DFT results

Q: What does r²SCAN give for Co3Al2B2 in Cmmm?
A: The shear modulus is 124 GPa and the Young's modulus is 310 GPa.

Q: What does r²SCAN give for gadolinium mercury oxide (Gd₂HgO₄) in C2/m, #12?
A: The shear modulus is 49 GPa and the Young's modulus is 128 GPa.